{"compound": "H2O2 on a Si0.5Ge0.5(100) slab with Si-bound OH and Ge-bound H on each dimer, on alternating sides of the row", "system": "undissociated, 0.82 molecules/nm²", "method": "RPBE-D3//r2SCAN+rVV10", "remark": "not checked against measurements; one random arrangement of the alloy; at best metastable, as a reacted form is lower in r2SCAN+rVV10", "electronic adsorption energy ΔE_ads, exothermic negative [eV]": -0.56}
{"compound": "CO on Rh(111) with 7.9 preadsorbed O atoms per nm²", "system": "slab cell with a surface area of 1.01 nm²", "method": "optB88-vdW//rev-vdW-DF2", "remark": "the same calculation in rev-vdW-DF2 missed its lab check on clean surfaces; the layer rearranges into a higher form than its reference, and a lower one may exist; the search may have missed a lower arrangement of the layer", "adsorbate binding energy (negative = attractive) [eV]": -1.34, "change in adsorption energy relative to the clean surface (positive = weaker binding) [eV]": 0.66}
{"compound": "AlMe2Cl adsorbed on α-cristobalite SiO2(101) with 4.9 OCH3 per nm²", "system": "undissociated, 0.61 molecules/nm²", "method": "RPBE-D3//r2SCAN+rVV10", "remark": "not checked against measurements; distant slab atoms move, so it may depend on the cell's size; counts from the monomer, though the vapour can be largely dimers; at best metastable, as a reacted form is lower in r2SCAN+rVV10", "electronic adsorption energy ΔE_ads, exothermic negative [eV]": -0.94}
{"compound": "CoCp2 adsorbed on fluorinated wurtzite ZnO(10-10), with 11.9 F per nm²", "system": "coverage 0.75 per nm², intact", "method": "rev-vdW-DF2//r2SCAN+rVV10", "remark": "not checked against measurements; a self-trapped state could be lower; the gap nearly closes, so it's sensitive to the cell and method; the surface is metastable, as it has a lower form", "electronic adsorption energy ΔE_ads, exothermic negative [eV]": -2.17}
{"compound": "adsorbed Al(acac)(CH3)2 on ruthenium (10-15)", "system": "acac: acetylacetonate", "method": "r2SCAN+rVV10//rev-vdW-DF2", "remark": "the same calculation in rev-vdW-DF2 missed its lab check; some starts fell apart, so it may be short-lived", "adsorbate binding energy (negative = attractive) [eV]": -3.50, "E_f (vs. Al(s), CH4(g), H2O(g), H2(g)) [eV]": 1.87}
{"compound": "AlH2(Me-amd) adsorbed on Al-terminated θ-CuAl2(001)", "system": "Me-amd: N,N'-dimethylacetamidinate", "method": "r2SCAN+rVV10//rev-vdW-DF2", "remark": "the same calculation in rev-vdW-DF2 missed its lab check", "adsorbate binding energy (negative = attractive) [eV]": -2.58, "E_f (vs. Al(s), CH4(g), NH3(g), H2(g)) [eV]": 2.18}
{"compound": "NH adsorbed on hydroxylated α-Al2O3(0001), with 15.3 bridging OH per nm²", "system": "coverage 0.73 per nm², intact", "method": "r2SCAN+rVV10", "remark": "not checked against measurements; at best metastable, as a reacted form is lower in r2SCAN+rVV10", "electronic adsorption energy ΔE_ads, exothermic negative [eV]": -0.49}
{"compound": "Si-terminated TiSi(210) slab (bulk axes b < c < a) with adsorbed cyclic CH2CH2CH2CH2CHCH", "method": "RPBE//rev-vdW-DF2", "remark": "the same calculation in rev-vdW-DF2 missed its lab check", "adsorbate binding energy (negative = attractive) [eV]": 0.08, "ΔEf [CH4(g)/H2(g) reference] [eV]": 6.10}
{"compound": "CO-precovered Ir(111) (5.6 CO per nm²) with adsorbed IrH(PF3)4", "system": "slab cell with a surface area of 1.61 nm²", "method": "r2SCAN+rVV10//rev-vdW-DF2", "remark": "the same calculation in rev-vdW-DF2 missed its lab check on clean surfaces; an adsorbed state may be short-lived", "adsorbate binding energy (negative = attractive) [eV]": -0.81, "change in adsorption energy relative to the clean surface (positive = weaker binding) [eV]": 0.15}
{"compound": "bare RuO2(110) with adsorbed AlMe2Cl", "system": "undissociated, 0.85 molecules/nm²", "method": "r2SCAN+rVV10", "remark": "this method missed its lab check; partly dissociated, with a bond stretched by over 18%; the slab's magnetism is unchecked; the slab's magnetism is probably much exaggerated; counts from the monomer, though the vapour can be largely dimers; at best metastable, as a reacted form is lower in r2SCAN+rVV10", "electronic adsorption energy ΔE_ads, exothermic negative [eV]": -3.01}
{"compound": "CO on NH2/H-terminated Si(100)-(2×1), one of each per dimer, with the NH2 groups all on one side of the dimer row", "system": "undissociated, 0.85 molecules/nm²", "method": "rev-vdW-DF2//r2SCAN+rVV10", "remark": "not checked against measurements; at best metastable, as a reacted form is lower in r2SCAN+rVV10", "electronic adsorption energy ΔE_ads, exothermic negative [eV]": -0.15}
{"compound": "EtOH adsorbed on hydroxylated monoclinic HfO2(-111), with 2.3 terminal OH and 2.3 bridging OH per nm²", "system": "undissociated, 0.76 molecules/nm²", "method": "RPBE-D3//r2SCAN+rVV10", "remark": "not checked against measurements", "electronic adsorption energy ΔE_ads, exothermic negative [eV]": -1.20}
{"compound": "TiCl4 adsorbed on bare InP(110)", "system": "coverage 0.68 per nm², intact", "method": "RPBE-D3//r2SCAN+rVV10", "remark": "the same calculation in r2SCAN+rVV10 missed its lab check", "electronic adsorption energy ΔE_ads, exothermic negative [eV]": -1.02}
{"compound": "Hf(NMe2)4 adsorbed on fluorinated monoclinic ZrO2(-111), with 18.0 F per nm²", "system": "undissociated, 0.75 molecules/nm²", "method": "HSE06-D3//r2SCAN+rVV10", "remark": "not checked against measurements; the surface is metastable, as it has a lower form; a bond of the surface opens", "electronic adsorption energy ΔE_ads, exothermic negative [eV]": -2.45}
{"compound": "CH3F adsorbed on Al-terminated γ-TiAl(110)", "method": "RPBE//rev-vdW-DF2", "remark": "the same calculation in rev-vdW-DF2 missed its lab check", "adsorbate binding energy (negative = attractive) [eV]": 0.04, "formation energy relative to CH4(g), HF(g) and H2(g) [eV]": 1.25}
{"compound": "WF6 on the bare MgO(100) surface", "system": "undissociated, 0.71 molecules/nm²", "method": "HSE06-D3//r2SCAN+rVV10", "remark": "not checked against measurements; a bond of the surface opens", "electronic adsorption energy ΔE_ads, exothermic negative [eV]": -2.36}